Calculated properties

Compound  System  Theory  Remark  Result
Ru(0001) slab with a CN adsorbate layer  periodic surface cell of 1.02 square nanometres  rev-vdW-DF2  -  mean energy of formation per adspecies at a surface density of 1.0 nm⁻², relative to CH₄(g), NH₃(g) and H₂(g) 1.68 eV; mean energy of formation per adspecies at a surface density of 2.0 nm⁻², relative to CH₄(g), NH₃(g) and H₂(g) 1.70 eV; mean energy of formation per adspecies at a surface density of 3.9 nm⁻², relative to CH₄(g), NH₃(g) and H₂(g) 1.74 eV; mean energy of formation per adspecies at a surface density of 4.9 nm⁻², relative to CH₄(g), NH₃(g) and H₂(g) 1.84 eV; mean energy of formation per adspecies at a surface density of 6.9 nm⁻², relative to CH₄(g), NH₃(g) and H₂(g) 2.02 eV; mean energy of formation per adspecies at a surface density of 7.9 nm⁻², relative to CH₄(g), NH₃(g) and H₂(g) 2.11 eV
an adlayer of N(CH3)2 on Si-terminated tetragonal MoSi2(112)  1.24 nm² cell  r²SCAN+rVV10//rev-vdW-DF2  not checked against measurements; the surface itself rearranges  mean energy of formation per adspecies at a surface density of 5.6 nm⁻², relative to CH₄(g), NH₃(g) and H₂(g) 1.31 eV; mean energy of formation per adspecies at a surface density of 6.5 nm⁻², relative to CH₄(g), NH₃(g) and H₂(g) 1.57 eV